Compound, Space group, System, Method, Result, lab value
Ga2B3N3P2, "Cm, monoclinic", pressurized to 15 GPa, GGA-PBE, cell parameter a 9.639 Å; cell length b 3.027 Å; unit-cell edge length c 7.442 Å; density 4.706 g/cm3; ⟨d_NN⟩ 1.696 Å; distance from nitrogen to the closest atom in its first coordination shell 1.503 Å, -
alpha-Si3N4, -, -2.25% biaxial strain parallel to (0001), GGA-PBEsol, cell parameter a 7.599 Å; unit-cell edge length c 5.714 Å; density 3.261 g/cm3; ⟨d_NN⟩ 1.716 Å; distance from nitrogen to the closest atom in its first coordination shell 1.707 Å; longest N–X distance (X = first-shell neighbor) 1.743 Å, "unstrained Si3N4 (hexagonal, P31c): a = 7.748, c = 5.618 Å (298 K, hexagonal form with the longer c axis); unstrained Si3N4 (α, P31c): density 3.186 g/cm³ (theoretical (X-ray) density)"
GeSiO4, "F-43m, cubic", pressurized to 5 GPa, GGA-PBE, cell parameter a 7.630 Å; density 2.463 g/cm3; ⟨d_NN⟩ 1.616 Å, -
HfSnSi2O8, "Imm2, orthorhombic", -0.8% biaxial strain parallel to (001), r²SCAN, cell parameter a 6.294 Å; cell length b 6.357 Å; unit-cell edge length c 5.959 Å; density 6.705 g/cm3; ⟨d_NN⟩ 1.803 Å; distance from hafnium to the closest atom in its first coordination shell 1.996 Å, -
PbHfBa2O6, "P4/mmm, tetragonal", +1% biaxial strain parallel to (001), GGA-PBE, cell parameter a 4.314 Å; unit-cell edge length c 8.478 Å; density 7.960 g/cm3; ⟨d_NN⟩ 2.297 Å; distance from barium to the closest atom in its first coordination shell 3.009 Å; longest Ba–X distance (X = first-shell neighbor) 3.051 Å, -
Mo4SSe7, P3m1, -1% biaxial strain in the (0001) plane, r²SCAN+D3(BJ), cell parameter a 3.252 Å; unit-cell edge length c 25.95 Å; density 6.769 g/cm3; ⟨d_NN⟩ 2.499 Å; distance from selenium to the closest atom in its first coordination shell 2.516 Å; longest Se–X distance (X = first-shell neighbor) 2.523 Å, -
Ti5W3C4, R3m, +1% biaxial strain in the (0001) plane, GGA-PBEsol, cell parameter a 3.044 Å; unit-cell edge length c 57.07 Å; density 9.125 g/cm3; ⟨d_NN⟩ 2.100 Å; distance from titanium to the closest atom in its first coordination shell 2.075 Å; longest Ti–X distance (X = first-shell neighbor) 2.112 Å, -
Pd2GeSi, "P21/m, monoclinic", -1.2% biaxial strain parallel to (001), GGA-PBEsol, cell parameter a 5.598 Å; cell length b 3.432 Å; unit-cell edge length c 6.258 Å; density 8.660 g/cm3; ⟨d_NN⟩ 2.446 Å; distance from palladium to the closest atom in its first coordination shell 2.417 Å, -
NiZrSi2, "Pmc21, orthorhombic", -, r²SCAN, cell parameter a 2.952 Å; cell length b 6.813 Å; unit-cell edge length c 5.964 Å; density 5.707 g/cm3; ⟨d_NN⟩ 2.442 Å; distance from zirconium to the closest atom in its first coordination shell 2.740 Å, -
BAs, "P63/mmc, hexagonal", -, rev-vdW-DF2, cell parameter a 3.389 Å; unit-cell edge length c 7.324 Å; density 3.909 g/cm3; ⟨d_NN⟩ 1.957 Å; distance from boron to the closest atom in its first coordination shell 1.957 Å; longest B–X distance (X = first-shell neighbor) 1.957 Å, "BAs (zincblende, F-43m): density 5.22 g/cm³ (300 K)"
Ti3ZrO8, "P2/m, monoclinic", -, LDA, cell parameter a 4.610 Å; cell length b 3.010 Å; unit-cell edge length c 9.244 Å; density 4.697 g/cm3; ⟨d_NN⟩ 1.952 Å; lattice parameter β (conventional cell) 90.14 deg, -
ZnMgO2, "R-3m, rhombohedral", -0.75% axial strain in the [0001] direction, GGA-PBEsol, cell parameter a 3.013 Å; unit-cell edge length c 14.51 Å; density 5.315 g/cm3; ⟨d_NN⟩ 2.109 Å; distance from oxygen to the closest atom in its first coordination shell 2.099 Å; longest O–X distance (X = first-shell neighbor) 2.138 Å, -
Pd3Co11, "P3m1, trigonal", +1.2% biaxial strain parallel to (0001), GGA-PBEsol, cell parameter a 2.587 Å; unit-cell edge length c 28.24 Å; density 9.816 g/cm3; ⟨d_NN⟩ 2.447 Å; distance from cobalt to the closest atom in its first coordination shell 2.391 Å; longest Co–X distance (X = first-shell neighbor) 2.633 Å, -
NbHfN2, "Cm, monoclinic", +1% biaxial strain parallel to (001), r²SCAN, cell parameter a 16.52 Å; cell length b 3.173 Å; unit-cell edge length c 5.461 Å; density 11.01 g/cm3; ⟨d_NN⟩ 2.209 Å; distance from nitrogen to the closest atom in its first coordination shell 2.180 Å, -
ReTa, "Cmmm, orthorhombic", -, LDA, cell parameter a 3.143 Å; cell length b 4.510 Å; unit-cell edge length c 4.404 Å; density 19.54 g/cm3; ⟨d_NN⟩ 2.705 Å; distance from tantalum to the closest atom in its first coordination shell 2.705 Å, -
AuLi2P, "P63/mmc, hexagonal", -1.2% biaxial strain parallel to (0001), GGA-PBEsol, cell parameter a 4.181 Å; unit-cell edge length c 7.761 Å; density 6.836 g/cm3; ⟨d_NN⟩ 2.490 Å; distance from gold to the closest atom in its first coordination shell 2.414 Å; longest Au–X distance (X = first-shell neighbor) 2.414 Å, -